Formula  Symmetry  System  Theory  Remark  Result
aluminum oxide (Al₂O₃)  -  Al recoil, corundum structure, bonded to 6 O, 190-atom cell at 0 K, kicked about 3° off [0001], 46° from pointing at a bonded neighbour, on a line that passes 0.1 Å from the Al atom 2.6 Å ahead, one trajectory after a recoil of 27.1 eV  r2SCAN molecular dynamics  -  final count of defect atoms (interstitials + shifted atoms + antisites) 1; number of atoms relocated to another lattice site of their own species 0.00; final PKA distance d_final from its starting site 0.0 angstrom
Ca/Zr co-substituted wurtzite AlN with cation-site fractions of 16.7% Ca and 16.7% Zr  -  (0001) film at 0% biaxial strain, one quasi-random Al32Ca8Zr8N48 cell  r²SCAN  not checked against measurements  a 3.310 angstrom; cell parameter c 5.161 angstrom
Re(0001) with 1.0×10¹⁴ cm⁻² F adsorbed on the terrace  -  etch step *ReO3 + *F → ReO3F(g) (the Re is an adatom, and takes F from the terrace), 1.05 nm² cell  r2SCAN+rVV10  not checked against measurements  E_act 0.99 eV; max_(i<j) (Ej − Ei) along the reaction path, including desorption 3.41 eV
low-density amorphous InGaZnO₄ (5.24 g/cm³)  -  Zn atom (bonded to 4 O and 1 H; to 4 O without the defect; 2.22 Å from the defect) at an O vacancy holding two H (charge +2; as one H on metal and a hydroxyl; the missing O was bonded to 2 In and 2 Zn; nearest metals In at 2.0 Å, In at 2.2 Å, Zn at 2.2 Å, Zn at 2.3 Å and Ga at 3.4 Å)  r²SCAN  not checked against measurements; a learned potential made the glass; without the cell's charged background, about 0.2 eV higher per unit of positive charge; with the core hole its sign may differ  initial-state chemical shift of the Zn 1s binding energy from its mean in the defect-free film 0.91 eV; initial-state Zn 1s core-level binding energy shift relative to the same atom in the defect-free structure 0.76 eV
Ge(100)-(2×1), with one H on each dimer atom  -  reaction Ge-H* + SiH3Me → Ge-SiH2Me* + H2 (SiH3Me = methylsilane), 1.28 nm² cell  optB88-vdW//r2SCAN+rVV10  r2SCAN+rVV10 missed its lab check on barriers; other bonds change too  activation energy Ea referenced to the adsorbed state 1.50 eV; ETS relative to the separated reactants 1.18 eV
OH-terminated SiO₂(101) (α-cristobalite, single silanols, 4.9 OH nm⁻²)  -  etch step (*O)3Si(OCH3) + HF(g) → (*O)3SiF + CH3OH(g) (HF replacing OCH3), 1.63 nm² cell  HSE06-D3(BJ)//r2SCAN+rVV10 with a CCSD(T) cluster correction  r2SCAN+rVV10 missed its lab check on barriers  forward barrier from the adsorbed state 1.29 eV; TS energy relative to isolated reactants 0.63 eV; ΔE‡_rev (adsorbed products → TS) 1.49 eV
Ag in place of one Rh atom 4.3 Å below the Al/Rh-terminated RhAl(110) surface  -  -  rev-vdW-DF2  -  perpendicular height of silver measured from the outermost atoms of the clean surface -4.30 angstrom; shift of Ag from its lattice site 0.04 angstrom; nearest Ag–Al separation 2.65 angstrom; nearest Ag–Rh separation 2.93 angstrom; Bader net atomic charge Q(Ag) -1.00 e; maximum host-atom displacement 0.11 angstrom
reaction cyclo[CH(SiH3)CHCHCHCH]* → cyclo[CH(SiH2)CHCHCHCH]* + H* on Si/Ti-terminated C54-TiSi2(131) (axes a < b < c)  -  -  r2SCAN+rVV10//rev-vdW-DF2  the same calculation in rev-vdW-DF2 missed its lab check  activation energy from the adsorbed reactant 0.07 eV; energy of the activated complex relative to the reactant in the gas phase -2.41 eV
the gas-phase reaction Nb(CH3O)5 → Nb(CH3O)3(HCHO) + CH3OH  -  -  CCSD(T)//PBE0-D3(BJ)  the same calculation in ωB97M-V missed its lab check on main-group barriers  one-step enthalpy of activation, 298 K 173.6 kJ/mol
HexSH adsorbed on hydroxylated monoclinic HfO2(-111), with 2.3 terminal OH and 2.3 bridging OH per nm²  -  coverage 0.76 per nm², intact  HSE06-D3//r2SCAN+rVV10  not checked against measurements  binding energy to the surface (negative if bound) -1.55 eV
gaseous AuC10H17N2, the monomer of Au2(C10H17N2)2 (C10H17N2 has SMILES CC1(C)CC2CC(C)(C)[N-]C2=N1)  -  from the crystal with space group Pbca, 4 formula units per primitive cell  rev-vdW-DF2  -  dipole moment magnitude 2.66 D
gaseous ZrCl2(OMe)  -  name: dichloro(methoxo)zirconium  ωB97X-D3(BJ)  -  Zr Hirshfeld charge 0.62 e; per-atom Cl Hirshfeld charge -0.23 e; total Hirshfeld charge of the OCH₃ ligand -0.15 e; Hirshfeld atomic spin population of zirconium 0.96; Hirshfeld atomic spin population of each Cl 0.01; Hirshfeld spin population of the methoxide ligand 0.01
Si(110), with one H on each top Si atom  -  reaction Si-H* + SiH3Cl → Si-Cl* + SiH4, 1.25 nm² cell, gas at 10 Pa  transition-state theory on ωB97M-V//r2SCAN+rVV10  r2SCAN+rVV10 missed its lab check on sticking probabilities  Arrhenius activation energy of the reaction from the adsorbed state at 250 °C 2.01 eV; log10 of the first-order rate constant for reaction of the adsorbed species, in s⁻¹, at 250 °C -8.0; log10 of the rate constant of the reverse reaction in s⁻¹ at 250 °C -9.0; base-10 logarithm of the reactive sticking coefficient, 250 °C -21.2
SnCl(NH₃) + Cl⁺ + 2e⁻ channel in the electron ionization of gas-phase SnCl₂(NH₃)  -  -  B2GP-PLYP-D3(BJ)//ωB97X-D3(BJ)  not checked against measurements  minimum energy thermochemically required for the reaction at 0 K 17.02 eV
gas-phase dissociative electron attachment e⁻ + Zn(nBu) → Zn + nBu⁻  -  -  ωB97M-V//ωB97X-D3(BJ)  not checked against measurements  minimum energy thermochemically required for the reaction at 0 K 0.47 eV
fluorinated wurtzite ZnO(101̄0) with 11.9 F/nm²  -  reaction Zn* + F* + Htfac(g) → Zn(tfac)* + HF(g) (tfac = trifluoroacetylacetonate) at a top Zn atom (originally bonded to 4 F and 1 O), 1.34 nm² cell  r2SCAN+rVV10  not checked against measurements; the surface is metastable, as it has a lower form  reaction energy for uptake of the ligand -0.51 eV
the reaction CHC(C)OH* → CHC(C)O* + H* on Rh(211)  -  -  harmonic transition-state theory on rev-vdW-DF2  this method missed its lab check on barriers  log10(k1/s⁻¹), forward step, T = 200 °C 6.2; log10(k1/s⁻¹), forward step, T = 300 °C 7.4; log10(k1/s⁻¹), forward step, T = 400 °C 8.2; log10 of the backward rate constant in site⁻¹ s⁻¹ at 300 °C and unit coverages 7.3
Al-Ca compound Al₄Ca  #139  random distribution of Ca on the Al sublattice, 6.0 per 100 lattice sites, or 8% of the Al sites  PBEsol  the lattice partly rebuilt itself on relaxing  shortest Ca–Ca distance 2.90 angstrom; closest Ca···Al contact 2.82 angstrom; shortest Al–Al distance 2.51 angstrom
substitutional Pt on the Se site in freestanding 2H-MoSe₂ monolayer  -  -  dielectric-dependent range-separated hybrid r2SCAN  depends on the cell's size; a charge is only barely stable; such values missed their lab check  (0/+1) CTL above the VBM 0.09 eV; donor ionization energy (0/+1) 2.35 eV; ε(+1/0) − E_vac -5.90 eV
Mo  #229  O interstitial defect (Oᵢ), under 1 bar of O2, if no compound forms  r2SCAN+rVV10 on rescaled r2SCAN geometries  the same calculation in r2SCAN missed its lab check on heats of solution; beyond the dilute limit, so only a formal value  log₁₀ solubility of O (O/host atomic ratio) at 100 °C 0.7; log₁₀ solubility of O (O/host atomic ratio) at 400 °C -1.0; log₁₀ solubility of O (O/host atomic ratio) at 800 °C -1.7
iridium phosphide (Ir₂P)  #225  r2SCAN structure  HSE06 + Boltzmann transport with a constant relaxation time  the same calculation in r2SCAN missed its lab check on Hall coefficients for a constant mean free path; the lattice has imaginary phonons at 295 K in one or more functionals  weak-field ordinary Hall coefficient at 295 K 1.64 ×10⁻¹⁰ m³/C
an isolated pair of neutral F and Cr atoms  -  lowest electronic state found, relative to the separate atoms  scalar-relativistic MP2  not checked against measurements  interatomic potential at 1 Å 28.62 eV; interatomic potential at 1.1 Å 16.14 eV; interatomic potential at 1.2 Å 7.586 eV; interatomic potential at 1.3 Å 2.122 eV; interatomic potential at 1.4 Å -1.220 eV; interatomic potential at 1.5 Å -3.134 eV
monoclinic ZrO2  P21/c  Al on Zr's site, charge -1, no free-carrier scattering, 1e20 defects/cm³, averaged over directions  r2SCAN + T-matrix and Boltzmann transport  this method missed its lab check on dopants that give free carriers; the defect's scattering is probably a little low; the host's anharmonic force constants fit less well than usual  relative decrease in lattice thermal conductivity κL at room temperature 12 %; defect contribution to the thermal resistivity at room temperature 13 m K/kW
gas-phase dissociation MoCl4(PMe3)2 → MoCl4(PMe3) + PMe3  -  -  r2SCAN-D4//ωB97X-D3(BJ)  not checked against measurements  ΔE_diss(0 K) 1.30 eV